Simulation summary

Cl at the O position complexed with an interstitial H atom (Cl_{O}–H_{i}) in baddeleyite (ZrO2) (charge -1, spin 1/2, on the O site with 3 Zr at a mean 2.09 Å, about C1 symmetry, nucleus: Zr with 7 O at 2.05 to 2.34 Å and 1 Cl at 3.28 Å, 4.02 Å from the atom with the most spin) was studied in PBEsol on HSE06 geometries (remark: hardly checked against measurements for such a metal; the orbital term is left out, and may be large; the isotropic part lacks core polarization), where its axial ⁹¹Zr hyperfine coupling b (A∥ = a + 2b) equals 1.40 MHz.